DFT results

When an O atom (of a hydroxyl; neighbours Zn at 1.94 Å (which has 4 O), In at 2.13 Å (4 O); H at 1.023 Å; 1.02 Å from the defect) at interstitial H (charge -1; as a hydroxyl; nearest metals Zn at 2.5 Å, Ga at 2.6 Å, Zn at 2.6 Å, Zn at 2.6 Å and In at 2.7 Å) in non-crystalline In–Ga–Zn oxide with [In]:[Ga]:[Zn] = 3:1:2 is calculated with LAK ΔSCF on r2SCAN geometries (remark: a learned potential made the glass; it may ionize in a larger cell; metals trap two of the electrons, and in HSE06 such forms are almost never as stable as charge +1; includes a lasting rearrangement of the glass; without the cell's charged background, about 0.2 eV higher per unit of positive charge), the O 1s core-level shift (CLS) from the mean O binding energy in the pristine film is 0.48 eV.

When an O atom (in CO; bonded to C) of reacted Co(CO)3(NO) (split into C2CoNO3 (on Rh) and CO (on Rh)) on bare Rh(111) (coverage 1.01 per nm²) is calculated with RPBE ΔSCF on r2SCAN+rVV10 geometries (remark: not checked against measurements; other products may be lower), the chemical shift of the oxygen 1s binding energy relative to oxygen bonded to carbon in Co(CO)₃(NO) vapour, corrected by adding the work function of the adsorbate-free surface is -4.54 eV.

We ran r2SCAN ΔSCF on r2SCAN+rVV10 geometries on an O atom (in Cl3H3HfO4Ta; bonded to H and Ta) of the adsorbed product of the step Ta-O-H* + HfCl4 → Ta-O-HfCl3* + HCl (earlier: TaCl5 binds at O-H and loses Cl as HCl, then H2O replaces the grafted group's Cl with OH, releasing HCl (four times)) on α-cristobalite SiO2(101) with 4.9 single silanols per nm² (coverage 0.61 per nm²) (remark: not checked against measurements; the product may have lower forms) and found that its O 1s XPS peak shift in binding energy, referenced to O with 2 bonded H neighbours in H₂O vapour is -1.37 eV, its initial-state part of BE(O 1s) − BE(1s of O bonded to 2 H in H₂O gas) is 1.30 eV and its final-state term of ΔBE(O 1s) vs. gas-phase H₂O (reference O bonded to 2 H) is -2.67 eV.

We ran PBEsol ΔSCF on r2SCAN+rVV10 geometries on an O atom (bonded to H and C, and to Ru of the surface; donating an H bond to O) of intact adsorbed iPrOH on Ru(0001), with a quarter layer of O in hcp hollows (2×2) (coverage 0.99 per nm²) (remark: not checked against measurements) and found that its core-level O 1s binding-energy shift (relative to O bonded to H and C in gaseous iPrOH, after adding the adsorbate-free surface's work function) is -0.30 eV.